Task: estimate the r²SCAN+rVV10 result for ordered Rb$_{0.5}$Na$_{2.5}$As in P3m1.
Answer: density 2.59 g/cm³, energy above competing phases 31 meV/atom and cohesive energy 2.07 eV/atom

Q: What does r²SCAN+U give for RbScCrF$_6$ in P4mm?
A: The density is 3.35 g/cm³ and the energy above competing phases is 59 meV/atom.

Task: estimate the r2SCAN meta-GGA result for CsMgBr3 in P63/mmc.
Answer: density 3.96 g/cm³, energy above competing phases -34 meV/atom and cohesive energy 3.18 eV/atom

Task: estimate the r2SCAN meta-GGA result for Li$_2$LaMg in F-43m.
Answer: volume 26.7 Å³/atom

Q: What does r²SCAN+rVV10 give for NaAg2SI in P4/mbm?
A: The volume is 24.2 Å³/atom.

Q: What does r2SCAN meta-GGA give for Lu$_2$NpSc$_2$Pt$_5$ in Cmcm?
A: The volume is 20.3 Å³/atom.

Q: What does r2SCAN meta-GGA give for AgBi2VO6 in Cc?
A: The energy of formation is -1.59 eV/atom.

Task: estimate the HSE06 hybrid DFT result for ScAlN2 in P63mc.
Answer: volume 11.3 Å³/atom

Q: What does r²SCAN+rVV10 give for K3Na3Tl2Br8 in R-3m?
A: The net moment is 0.00 μB/atom.

Task: estimate the r²SCAN+rVV10 result for TlCuFe2S4 in Fmm2.
Answer: energy of formation -0.44 eV/atom

Q: What does r2SCAN meta-GGA give for the (211) surface of B2 TiZn in Pm-3m?
A: The surface energy is 2.11 J/m2.

Task: estimate the r²SCAN+rVV10 result for Gd$_8$O$_8$Br$_3$ in C2/m.
Answer: energy of formation -3.13 eV/atom

Q: What does r2SCAN meta-GGA give for rhombohedral EuMo$_6$S$_8$?
A: The density is 5.78 g/cm³, the energy above competing phases is -45 meV/atom, the cohesive energy is 5.03 eV/atom and the states at Fermi level is 0.73 per eV per atom.

Q: What does HSE06 hybrid DFT give for BaCdTe$_2$ in I4/mcm?
A: The calculated band gap is 1.83 eV.

Task: estimate the DFT (PBE) result for Pt$_2$B in P6$_3$/mmc.
Answer: energy of formation -0.18 eV/atom

Q: What does r2SCAN meta-GGA give for La4Co4O11 in Pm?
A: The largest atomic moment is 2.22 μB, the magnetisation is 0.00 T and the lead of parallel spins over the best other order is -28 meV per magnetic atom.

Task: estimate the r2SCAN meta-GGA result for FeNpO$_4$ in P2/c.
Answer: density 8.49 g/cm³, energy above competing phases 88 meV/atom and cohesive energy 5.95 eV/atom

Task: estimate the r2SCAN meta-GGA result for Ra$_2$AcTaO$_6$ in I4/m.
Answer: energy of formation -3.27 eV/atom

Q: What does r²SCAN+D4 give for AlOCl in Pmmn (orbitals: Al Cl O)?
A: The share of O p at the bottom of a free layer's empty states is 0.0 %.

Q: What does DFT (PBE) give for HgK₂SnTe₄ in I4̄2m, #121?
A: The net moment is 0.00 μB/atom.

Task: estimate the r2SCAN meta-GGA result for TiVNi$_2$Si$_2$ in P2$_1$/m.
Answer: density 6.01 g/cm³, energy above competing phases 2 meV/atom, cohesive energy 5.41 eV/atom and states at Fermi level 0.32 per eV per atom

Task: estimate the r2SCAN meta-GGA result for CuFe2O2F4 in P21/c.
Answer: largest atomic moment 3.68 μB, magnetisation 0.00 T and lead of parallel spins over the best other order -245 meV per magnetic atom

Task: estimate the r2SCAN meta-GGA result for La$_3$Cu$_2$Br$_2$ in P-6m2.
Answer: bulk modulus 41 GPa

Task: estimate the r2SCAN meta-GGA result for Hf$_2$ZnAl$_3$ in R-3m.
Answer: shear modulus 106.6 GPa and Young's modulus 250 GPa